DFT results

formula & system & theory & Ni–P distance [angstrom] \\
\hline
gaseous Ni(PF3) & name: (trifluorophosphine)nickel & ωB97X-D3(BJ) & 1.955 \\